Calculated properties

Calculations on Fe6CuNi [P4/mmm] with MACE-MPA-0 (machine-learned potential) yield an E_form of 0.08 eV atom⁻¹.
With PBE+D3(BJ), we obtain for InGaS2 [P63mc] (remark: without LO-TO splitting) a highest optical phonon frequency at Γ of 323 cm^-1.
With rigid-ion Morse (force field), we obtain for GeSi2O6 [C222] (ε_[100] = -0.8%, uniaxial) an average volume per atom of 14.8 Å³/atom.
With GGA-PBEsol, we obtain for HgZnS2 [P3m1] (at 1 GPa) an orientationally averaged effective hole mass (harmonic average) of 0.183 m0.
With r2SCAN+D3(BJ), we obtain for SI [Aea2] a m_e* of 0.84 m0.
With SevenNet-0 (machine-learned potential), we obtain for 3C-carborundum an energy per atom referenced to form 1 in space group P63mc of -1.68 meV per atom.
With GGA-PBEsol, we obtain for Sc2MgSnO6 [P-6m2] an orientationally averaged effective hole mass (harmonic average) of 1.193 m0.
Calculations on HfGeSi2O8 [Immm] with GGA-PBEsol yield an average volume per atom of 9.4 Å³/atom.
With GGA-PBE, we obtain for Ni2Pt2GeSi3 [Pm] an average volume per atom of 14.3 Å³/atom.
With r²SCAN, we obtain for an ultrathin sheet of Zr4S5Se3 (in-plane ε_xx = ε_yy = +1.6%) a calculated minimum vertical band gap of 1.234 eV.
Calculations on RhPt [R-3m] ((10-10) biaxial strain, ε = -3%) with GGA-PBE yield an average volume per atom of 14.4 Å³/atom.
With GGA-PBE, we obtain for BaTiNi2Sb2 [R3m] (ε_[0001] = +1%, uniaxial) a density of states N(E) averaged over approximately E_F ± 0.2 eV of 0.458 states/eV per atom.